| compound | symmetry | system | theory | remark | result | lab value |
|---|---|---|---|---|---|---|
| VTaP2 | Pmc21 | - | N12 | - | electronic DOS in a window of about ±0.2 eV centered on the Fermi energy 0.369 states/eV per atom | - |
| AuSn2 | Pnnm | (010)-plane biaxial strain: +3% | r²SCAN | - | electronic DOS in a window of about ±0.2 eV centered on the Fermi energy 0.459 states/eV per atom; E_strain 6.758 meV per atom; mean biaxial stress (tension positive) 0.654 GPa | - |
| Ga2PSb | Cm | - | r²SCAN | without LO-TO splitting | highest phonon wavenumber at q = 0 (without LO–TO splitting) 356 cm-1 | - |
| Cu2Co | P-3m1 | - | PBEsol+DMFT | - | largest paramagnetic-state d-shell local moment at long times 1.044 μ_B; largest instantaneous d-electron local moment 1.633 μ_B; effective mass enhancement 3.030 | - |
| AgHf2Ti | P4/mmm | - | MACE-MPA-0 (machine-learned potential) | without LO-TO splitting | highest phonon wavenumber at q = 0 (without LO–TO splitting) 201 cm-1 | - |
| InAl3N2As2 | P3m1 | [1-100], [11-20] shear strain component = +3.6% | r²SCAN | - | electronic DOS in a window of about ±0.2 eV centered on the Fermi energy 0.051 states/eV per atom; E_strain 2.543 meV per atom; τ_shear 1.336 GPa | - |
| MgS | F-43m | - | GGA-PBEsol | - | εs 6.7 | MgS (rock salt, Fm-3m): static permittivity 11 |
| In2Ga2AlN5 | R3m | - | PET-MAD-S 1.6 (machine-learned potential) | - | C44 66.73 GPa; Poisson's ratio (Hill) 0.291; hardness (Vickers, empirical estimate) 12.27 GPa; aggregate compressional wave velocity VP 6.761 km/s; S-wave velocity of the polycrystalline material 3.667 km/s; θD from elastic constants 520.6 K | - |
| Ag2Bi2SeSF4 | Amm2 | - | WC | doubtful: it includes the strain energy of another functional's geometry | ΔH_mix relative to AgBiSF2 (Cmcm) and AgBiSeF2 (Cmcm) 0.821 meV per atom | - |
| CdCo2P2 | I4/mmm | (100) biaxial strain, ε∥ = +1.5%, ε⊥ = 0 | MACE-MPA-0 (machine-learned potential) | without LO-TO splitting | highest phonon wavenumber at q = 0 (without LO–TO splitting) 361 cm-1 | - |
| PtNiAl2 | Fm-3m | - | r²SCAN | - | electron-phonon resistivity at 300 K 9.8 μΩ·cm | - |
| CaAg2Au3 | R3m | - | TPSS | - | electronic DOS in a window of about ±0.4 eV centered on the Fermi energy 0.362 states/eV per atom | - |